DFT results

r2SCAN+U run on monoclinic MnTaO4 (P2/c) finished: hole mass mh at 10 degrees from [10−1] = 0.62 m₀, effective mass of holes in the b direction = 1.2 m₀, hole mass mh at 6 degrees from [101] = 8.5 m₀
r2SCAN+U run on trigonal Ra3CoTa2O9 (P-3m1) finished: mh* (ab plane) = 4.0 m₀, mh* along c = 16 m₀
r²SCAN run on monoclinic K3CdF7 (Cm) finished: E above hull = 68 meV per atom, cohesive energy Ec = 3.17 eV/atom, crystallographic density Dx = 2.98 g/cm3
r²SCAN run on orthorhombic LaPd2Au2Zn (Cmmm) finished: La 5d partial density of states at the Fermi level per eV per La atom = 0.77, La 4f partial density of states at the Fermi level per eV per La atom = 0.081, Pd 4d partial density of states at the Fermi level per eV per Pd atom = 0.21, Au 5d partial density of states at the Fermi level per eV per Au atom = 0.070, Zn 3d partial density of states at the Fermi level per eV per Zn atom = 0.011
r2SCAN+rVV10 run on orthorhombic Ba3Pd2Bi7 (Cmmm) finished: cell volume per atom = 31.6 Å³/atom
r²SCAN run on hexagonal BaGaGe (P-6m2) finished: avg. Bader vol. (Ba) = 29.2 Å^3, avg. Bader vol. (Ga) = 24.5 Å^3, avg. Bader vol. (Ge) = 29.4 Å^3
r2SCAN+rVV10 run on orthorhombic CsLa2AgS4 (Cmcm) finished: n(Cs 5p) per atom summed over filled states = 6.0, occupied Cs 5p band center relative to the valence band maximum = -7.58 eV, n(Ag 4d) per atom summed over filled states = 9.8, occupied Ag 4d band center relative to the valence band maximum = -3.41 eV, n(La 5d) per atom summed over filled states = 1.8, n(La 4f) per atom summed over filled states = 0.2
r²SCAN run on rhombohedral La4ZnAl2 (R-3m) finished: n(La 5d) per atom summed over filled states = 2.3, mean energy of the filled lanthanum 5d states measured from the Fermi level = -1.39 eV, n(La 4f) per atom summed over filled states = 0.1, mean energy of the filled lanthanum 4f states measured from the Fermi level = -0.86 eV, n(Zn 3d) per atom summed over filled states = 10, mean energy of the filled zinc 3d states measured from the Fermi level = -7.19 eV
r2SCAN+rVV10 run on monoclinic Rb2VSe3 (C2/m) finished: electron effective mass me* at 13° to [101] = 2.0 m₀, electron effective mass me* at 8° to [10−1] = 5.5 m₀, conduction-band effective mass along b = 8.7 m₀
r²SCAN run on triclinic Cu2RhTeO6 (P-1) finished: Cu–O nearest-neighbor distance = 1.88 Å, Te–O nearest-neighbor distance = 1.88 Å, Rh–O nearest-neighbor distance = 1.98 Å
r2SCAN+rVV10 run on rhombohedral KPt2Te3 (R-3m) finished: cell volume per atom = 29.3 Å³/atom
r²SCAN run on orthorhombic Mg3FeRh4 (Pmmm) finished: shear elastic modulus = 76.0 GPa, Young's modulus = 194 GPa, Poisson ratio (ν) = 0.27, crystallographic density Dx = 7.82 g/cm3, hydrostatic bulk modulus = 143 GPa, universal anisotropy index (5G_V/GR + KV/KR − 6) = 0.17
r2SCAN+rVV10 run on orthorhombic RbAgZnTe2 (Cmme) finished: theoretical Eg = 1.89 eV
r²SCAN run on Sr2Mg(BO3)2 (C2/m) finished: average QTAIM charge of Sr = 1.63 e, average QTAIM charge of Mg = 1.77 e, average QTAIM charge of B = 2.39 e, average QTAIM charge of O = -1.64 e
r²SCAN run on monoclinic Y3ONS2 (C2/m) finished: shear elastic modulus = 52.1 GPa, Young's modulus = 131 GPa, Poisson ratio (ν) = 0.26, crystallographic density Dx = 4.41 g/cm3, hydrostatic bulk modulus = 88.0 GPa, universal anisotropy index (5G_V/GR + KV/KR − 6) = 0.36
r²SCAN run on orthorhombic Mg2PdPt5 (Pbam) finished: DOS(EF) (with SOC) = 1.01 per eV per atom